DFT (LDA) gives Y3InAlN5 [R3m, no. 160] (at the lattice parameters of Sc3InAlN5) a hole mass (harmonic mean over directions) of 0.650 m_e.
Measurements on MgMoO4 (C2/m) find a formation enthalpy of -329.9 kcal/mol (298 K). r2SCAN+rVV10 gives wolframite-type magnesium molybdate [P2/c, no. 13] (remark: doubtful: it includes the strain energy of another functional's geometry) a formation energy of -2.59 eV per atom.
SOGGA predicts that SrGaSiH [P3m1, no. 156] (-2.4% isotropic strain within the (10-10) plane) (remark: doubtful: the differences between the cells may be largely numerical noise or rounding; without LO-TO splitting) has a highest zone-center phonon of 1101 cm⁻¹.
PET-OMat-S (machine-learned potential) gives InGa2Al3N6 [Amm2, no. 38] a volume of 11.4 Å³ per atom.
DFT (r2SCAN) gives SrSc2S4 [I422, no. 97] a formation energy of -2.03 eV per atom.
r2SCAN+rVV10 predicts that Hf3Ni [Cmcm, no. 63] has a density of states within about 0.2 eV of the Fermi level of 1.072 states/eV per atom.
PBEsol+DMFT gives Ba3FeSn2O9 [P-3m1, no. 164] (ε_[11-20] = +0.8%, uniaxial) a largest lasting moment of a d shell in the paramagnet of 3.900 μB and a largest instantaneous moment of a d shell of 4.042 μB.
PET-OMat-S (machine-learned potential) gives MnNiN2 [I-42d] a formation energy of -0.18 eV per atom.